Simulation summary

surface-hydroxylated anatase TiO₂(001) (4.7 OH_t/nm²), I atom (bonded to Hf) of intact adsorbed HfI4, at a coverage of 0.78/nm² by r2SCAN ΔSCF on r2SCAN+rVV10 geometries (remark: its lab check passed, but had no case like this; the real surface's full reconstruction is left out) → I 3d5/2 core ionization energy (relative to the vacuum level of the surface with no adsorbate, calibrated using one experimental peak) 624.48 eV
OC(O)CHCO(a) → CHC(O)O(a) + CO(a) on the rhodium (100) surface by harmonic transition-state theory on r2SCAN+rVV10//rev-vdW-DF2 (remark: the same calculation in rev-vdW-DF2 missed its lab check on barriers) → 200 °C forward rate constant, log10(k/s⁻¹) 3.3, 300 °C forward rate constant, log10(k/s⁻¹) 5.3, 400 °C forward rate constant, log10(k/s⁻¹) 6.7, log10 kb (s⁻¹ per site, unit coverages) at 300 °C 1.1
β-Si₃N₄, Si-on-N antisite defect complexed with Ti incorporated on the Si sublattice, lowest-energy configuration for each charge state by r2SCAN (remark: the supercell may bias an open shell's anisotropy; not checked against measurements) → lowest principal value of the force dipole tensor at defect charge q = 0 (positive when it dilates the crystal) -7.3 eV, P2 (q = 0), elastic dipole tensor eigenvalue with P1 ≤ P2 ≤ P3 (positive for expansion) 13.7 eV, highest principal component of the elastic dipole tensor, P_max (charge state 0, positive for expansion of the host) 17.7 eV
a-InGaZnO (In:Ga:Zn = 2:1:3), O atom (bonded to 3 In and 1 Ga; 3.38 Å from the defect) at an O vacancy holding one H (charge +1; as H on metal; the missing O was bonded to 1 Ga and 3 Zn; nearest metals Zn at 1.8 Å, Zn at 2.0 Å, Zn at 2.3 Å, Ga at 2.9 Å and Zn at 3.4 Å) by r2SCAN (remark: such values missed their lab check; a learned potential made the glass) → nuclear quadrupole coupling constant C_Q of ¹⁷O -2.40 MHz, asymmetry parameter η of the electric field gradient tensor 0.70
Si(111) with adsorbed H covering the rest of the surface, band of the Si-H stretch of SiH bonded to three Si (2 modes per cell) beside the reacting site before the step B2H6(g) → BH3* + BH3(g) (at two neighbouring top atoms (bare Si and bare Si)), simulation cell of 1.2 nm² by r2SCAN+rVV10 (remark: not checked against measurements) → IR intensity per cell with the field normal to the surface 28 km/mol
Si-doped GaSb (F-43m, 2.7×10²⁰ cm⁻³, 1.56% of Ga sites substituted), periodic dopant array, charge state q = 0, cell fixed to the undoped r2SCAN+rVV10 lattice, no SOC by r2SCAN (remark: the same calculation in HSE06 missed its lab check) → band-filling shift of the absorption edge for as many electrons in the rigid bands of the dopant-free host 0.456 eV, optical effective mass m*_opt from rigidly filling the undoped host's conduction band with as many electrons 0.153 mₑ, unscreened intraband plasma energy ħω_p of the dopant-free host with the Fermi level rigidly shifted to the same electron density 1.58 eV
V2N (P-31m), Ir migration by the vacancy mechanism, on V's site, paired with a vacancy of V by PBEsol on r2SCAN geometries (remark: not checked against measurements; activation energies built on it missed their lab check) → migration barrier within the (001) plane 2.79 eV, upper-bound activation energy for migration in three dimensions 3.51 eV, highest saddle-point energy for solute jumps, relative to the most stable solute–vacancy pair 2.26 eV
HCOOH(a) → HCOO(a) + H(a) on Ru(101̄5) precovered with 0.6 p-cymene/nm², 1.69 nm² cell, cymene: p-cymene by RPBE//rev-vdW-DF2 (remark: the search may have missed a lower arrangement of the layer; the clean surface's value is doubtful; the clean surface's cell may differ in width) → coverage-induced shift of the transition-state energy from its clean-surface value, both relative to the gas phase 0.36 eV
substitutional Ir at the W site 3.1 Å below the Si-terminated (112) surface of tetragonal WSi₂ by BEEF-vdW on rescaled rev-vdW-DF2 geometries (remark: the same calculation in rev-vdW-DF2 missed its lab check on pure metals) → reaction energy ΔE for host + Ir(s) → Ir-substituted host + W(s) -0.16 eV, segregation energy relative to the equivalent site 5.1 Å below the surface (negative if this site is favored) -0.27 eV
[WOF₂(OH)₃]2- (solvent: water), S = 1/2 state in an octahedral environment by B3LYP-D4/C-PCM with no outer waters → shortest W–F bond length 2.029 Å, longest W–F bond 2.079 Å, d(W–O_oxo) 1.757 Å, shortest tungsten–hydroxide bond length 1.999 Å, longest W–O(hydroxide) bond length 2.032 Å
IrSi (Pnma), Co migration by the vacancy mechanism, on Si's site, paired with a vacancy of Si, axes b < a < c by r2SCAN (remark: this method missed its lab check; an upper bound) → extrinsic diffusion activation energy (fixed vacancy concentration) 0.51 eV
a-InGaZnO (In:Ga:Zn = 3:2:1), O atom (bonded to 1 In, 2 Ga and 1 Zn at 1.85 to 2.15 Å), defect-free, melt-quenched sample 4 by LAK on r2SCAN geometries (remark: such values missed their lab check; a learned potential made the glass) → nuclear quadrupole coupling constant C_Q of ¹⁷O -3.03 MHz